With HISS, we obtain for CoPt3 (Cmmm, orthorhombic) a theoretical VBM–CBM gap of 0.00 eV.

Calculations on Ag2ZnBr2I2 (P1, triclinic) with RS-DDH yield a theoretical VBM–CBM gap of 3.74 eV.

With rev-vdW-DF2, we obtain for Ta2WS4Te2 (P3m1) a theoretical VBM–CBM gap of 0.00 eV.

Calculations on V5Si (Cmmm, orthorhombic) (+2% (001) biaxial strain) with r2SCAN yield a theoretical VBM–CBM gap of 0.00 eV.

With HSE06, we obtain for Ag2MnSeO6 (R3, rhombohedral) a theoretical VBM–CBM gap of 2.00 eV.

Calculations on ordered SrMg0.25Zn0.75 (I4/mmm, tetragonal) with AM05 yield a theoretical VBM–CBM gap of 0.00 eV.

Calculations on CsBr (Pm-3m, cubic) (in the unit cell of TlBr) with DD-r²SCANH yield a theoretical VBM–CBM gap of 6.94 eV. Experimentally, unstrained CsBr (CsCl type, Pm-3m) has a band gap of 7.3 eV (mostly low-temperature values).

Calculations on Sb2InSn (P4/mmm) (-3% biaxial strain in the (001) plane) with HISS yield a theoretical VBM–CBM gap of 0.00 eV.